DFT results

Calculations on AgCu2GaTe4 in I-42m with r2SCAN+rVV10 yield a formation energy from the elements of -0.16 eV atom⁻¹.
With HSE06 hybrid DFT, we obtain for Cs$_{3}$SiS$_{3}$ in C2/m a calculated bandgap of 3.44 eV.
Calculations on CuCoS$_{2}$ in P2$_{1}$/m with r2SCAN meta-GGA yield an effective hole mass along a direction tilted 7° from the c axis of 0.87 m₀, a m*$_{h}$,b of 1.6 m₀ and a hole effective mass m$_{h}$* at 7° from the (100) normal of 2.9 m₀.
Calculations on YPd$_{14}$Au in P4/mmm with r2SCAN meta-GGA yield a formation energy from the elements of -0.23 eV atom⁻¹.
Calculations on Rb2SrUSe4 in P2/m with r2SCAN+rVV10 yield a calculated bandgap of 0.54 eV.
With r2SCAN+rVV10, we obtain for NaTcH2Cl8 in C2/m a transport spin polarization of 100 %.
With r2SCAN meta-GGA, we obtain for BaAg$_{2}$ in P6/mmm an average Bader volume per Ba atom of 29.0 Å3 and an average Bader volume per Ag atom of 30.1 Å3.
Calculations on Y$_{2}$HfO$_{5}$ in C2/c with r2SCAN meta-GGA yield a principal component of the electric field gradient at the yttrium site of -6.80 ×10²¹ V/m², a η$_{Q}$(Y) of 0.71, a principal component of the electric field gradient at the hafnium site of 19.5 ×10²¹ V/m², a η$_{Q}$(Hf) of 0.58, an absolute value of eQV_zz/h at the hafnium nucleus of 1586 MHz and a highest pure quadrupole resonance frequency of hafnium of 328 MHz.
With r2SCAN meta-GGA, we obtain for Y4Ir2Cu in R-3m an absorption cross section per particle volume (C$_{abs}$/V) for a small sphere immersed in water, 400 to 700 nm of 21 μm²/μm³ and an absorption cross section per particle volume (C$_{abs}$/V) for a small sphere immersed in water, 700 to 1350 nm of 7.7 μm²/μm³.
With r2SCAN meta-GGA, we obtain for ZrCuAl in Imm2 a real part of the dielectric constant at a wavelength of 633 nm of 1.1 and an absorptive part ε$_{2}$ of the complex permittivity for 633 nm light of 15.
With r2SCAN meta-GGA, we obtain for Mg$_{3}$IrGa in Pmmn an unscreened free-electron (Drude) plasma energy of 5.39 eV, a minimum Drude plasma frequency over polarization directions of 4.60 eV, a ħω of the lowest plasmon of 13.65 eV, a −ε′/ε″ (633 nm) of 0.01, a solar absorptance of an opaque sample of 39 % and a daylight transmission at 10 nm thickness of 23 %.
With r2SCAN meta-GGA, we obtain for cubic CdNi4Ho in F-43m, #216 a free-carrier plasma frequency of 3.44 eV, an rms Fermi velocity ⟨v_F²⟩^(1/2) of 3.50 ×10⁵ m/s, an interconnect figure of merit ρλ of 15.5 ×10⁻¹⁶ Ω m² and a transport spin polarization of -28 %.
Calculations on NaPTeO$_{5}$ in P-1 with r2SCAN shifted to the HSE06 gap yield a direct optical absorption onset E$_{onset}$ at 1 μm⁻¹ of 5.19 eV, a calculated offset of the absorption onset above the band gap of 0.11 eV, a direct optical absorption onset E$_{onset}$ at 10 μm⁻¹ of 5.56 eV, a direct-transition absorption coefficient α(589 nm) of 0.00 per μm and an ideal solar conversion efficiency of a 0.5 micron thick PV cell without phonon-assisted absorption of 0.0 %.
With r2SCAN+rVV10, we obtain for NaCl-type CsH a 5p orbital population per Cs atom (occupied states) of 6.0, a band center ε_5p − E$_{VBM}$ of occupied Cs states of -8.45 eV, a 1s orbital population per H atom (occupied states) of 1.6 and a band center ε_1s − E$_{VBM}$ of occupied H states of -0.69 eV.
Calculations on NH$_{4}$Sn(SO$_{4}$)F in P2$_{1}$/c with HSE06 hybrid DFT yield a calculated bandgap of 5.30 eV.
Calculations on Co$_{8}$O$_{2}$(TeO$_{6}$)(AsO$_{4}$)$_{2}$ in P2$_{1}$/c with r2SCAN+U yield a density of states effective mass for electrons of 0.54 m₀, an effective conduction band density of states (300 K) of 1e+19 cm^-3, a splitting between the lowest CB and the next like-spin CB of 0.55 eV, an effective mass (holes) of 12 m₀, a valence-band density-of-states effective mass of 8.6 m₀ and an effective density of states in the valence band at 300 K of 6.3e+20 cm^-3.